DFT results

crystal, space group, system, measured, method, remark, surface energy σ [J/m^2]
Hg3TeS2, "Cc, monoclinic", (101) surface plane, -, r²SCAN, -, 0.19
Pd5HgSb, P4/mmm, (211) surface, -, r²SCAN, -, 1.31
PrPd3S4, "Pm-3n, cubic", (111) surface plane, -, RPBE, -, 0.57
Ba2Mg2Al15, "R-3m, rhombohedral", (11-20) surface plane, -, r²SCAN, -, 0.88
La3Ni4Ga4, "I-43m, cubic", (111) surface plane, -, r²SCAN, -, 1.31
LaCu5Sn, Pnma, (101) surface, -, r²SCAN, -, 1.32
Ga4SnSb2Te, "I-42m, tetragonal", (112) surface plane, -, r²SCAN, may be polar, 0.62
Ba17HgCr12S36, "P1, triclinic", (110) surface plane, -, r²SCAN, -, 0.59
rhombohedral potassium niobium oxide, -, (10-11) surface plane, -, r²SCAN, may be polar, 0.91
NaGa3Ge, "I4mm, tetragonal", (001) surface plane, -, r2SCAN+rVV10, -, 0.90
Sc4Ir7Ge6, "Im-3m, cubic", (211) surface plane, -, r²SCAN, -, 1.88
Na3GdBr6, P21/c, (11-1) surface, -, r2SCAN+rVV10, -, 0.28
Ca2Mg2P3, "C2/m, monoclinic", (111) surface plane, -, r²SCAN, -, 0.74
Th3P4-type La3Te4, -, (211) surface plane, -, r²SCAN, -, 0.49
CaMgGa3, "I-4m2, tetragonal", (112) surface plane, -, r2SCAN+rVV10, -, 0.97
AgAlGeSe4, "I-4, tetragonal", (121) surface plane, -, r²SCAN, may be polar, 0.52
ordered In0.75Ga1.25O3, "Cm, monoclinic", (100) surface plane, -, r²SCAN, -, 0.61
CuGaGeTe4, I-4, (100) surface, -, r²SCAN, -, 0.34
CaTe2O5, "P2_1/c, monoclinic", (110) surface plane, -, r2SCAN+rVV10, -, 0.54
Ti2Be3Zn, "P6_3/mmc, hexagonal", (11-22) surface plane, -, r²SCAN, -, 2.30
Sc4SbTe3, "I4/mmm, tetragonal", (001) surface plane, -, r²SCAN, -, 0.40
CdZn3Se4, Pmn21, (110) surface, -, r2SCAN+rVV10, -, 0.48
VMnGa5, "Cmmm, orthorhombic", (120) surface plane, -, r²SCAN, -, 1.25
Tl2BiTe3, "Immm, orthorhombic", (010) surface plane, -, RPBE, -, 0.07
sphalerite zinc(II) selenide, -, (100) surface plane, "ZnSe (F-43m): surface energy = 0.6 J/m² ((110) face, fracture energy, fracture experiments)", r²SCAN, -, 0.60
Ti5Si4, "P4_12_12, tetragonal", (111) surface plane, -, GGA-PBEsol, -, 2.37
Sc3SnC, Pm-3m, (100) surface, -, r²SCAN, -, 1.37
Zr4IrCu, I422, (110) surface, -, r²SCAN, -, 1.94
silicon monoselenide (SiSe), "Pnma, orthorhombic", (101) surface plane, -, r2SCAN+D4, -, 0.17
Nd8YCr7O24, "P-1, triclinic", (1-10) surface plane, -, r2SCAN+U, -, 1.56
YIr2Si2, "I4/mmm, tetragonal", (001) surface plane, -, r²SCAN, -, 1.69
Hf5O2N5, "C2/m, monoclinic", (001) surface plane, -, r²SCAN, -, 1.62